compound  space group  experiment  theory  result
BrCaS2Sb  Pnma, #62  -  r²SCAN  crystallographic density Dx 3.93 g cm⁻³; E_hull (compound itself excluded from the hull) 32 meV per atom; cohesive energy 3.68 eV per atom
W2BeB3  Pmm2  -  PBEsol  crystallographic density Dx 12.71 g cm⁻³; density of states at the Fermi energy 0.32 per eV per atom
CuTeTl  Pnma, #62  -  r²SCAN+rVV10  crystallographic density Dx 9.07 g cm⁻³; E_hull (compound itself excluded from the hull) 51 meV per atom; cohesive energy 3.16 eV per atom
hexagonal perovskite Cl3CsMg  -  density = 3.07 g/cm³ (hexagonal, CsNiCl3 type, single crystal, directly measured density)  r²SCAN  crystallographic density Dx 3.07 g cm⁻³; E_hull (compound itself excluded from the hull) -33 meV per atom; cohesive energy 3.52 eV per atom
I4La3Na  P-3m1, #164  -  r²SCAN+rVV10  crystallographic density Dx 6.06 g cm⁻³; cohesive energy 3.75 eV per atom
CaO6P2  C2/m, #12  CaO6P2 (phase not stated): density = 2.82 g/cm³ (298 K)  r²SCAN  crystallographic density Dx 2.42 g cm⁻³; E_hull (compound itself excluded from the hull) 103 meV per atom; cohesive energy 5.50 eV per atom
CdLi2O4Si  I-4, #82  -  r²SCAN+rVV10  crystallographic density Dx 4.09 g cm⁻³; E_hull (compound itself excluded from the hull) 49 meV per atom; cohesive energy 4.97 eV per atom
BS  I4/m, #87  -  r²SCAN+rVV10  crystallographic density Dx 2.64 g cm⁻³; cohesive energy 5.14 eV per atom
BrClSn  Pnma, #62  -  rev-vdW-DF2  crystallographic density Dx 4.58 g cm⁻³; E_hull (compound itself excluded from the hull) -10 meV per atom
AgAu3O6  P1, #1  -  r²SCAN+rVV10  crystallographic density Dx 10.30 g cm⁻³; E_hull (compound itself excluded from the hull) 44 meV per atom; cohesive energy 3.33 eV per atom
TcTi4  Cmcm, #63  -  r²SCAN  crystallographic density Dx 5.88 g cm⁻³; E_hull (compound itself excluded from the hull) 12 meV per atom; cohesive energy 5.25 eV per atom; density of states at the Fermi energy 1.04 per eV per atom
InMgPd2  Fm-3m, #225  -  r²SCAN  crystallographic density Dx 8.81 g cm⁻³; E_hull (compound itself excluded from the hull) -21 meV per atom; cohesive energy 3.78 eV per atom; density of states at the Fermi energy 0.35 per eV per atom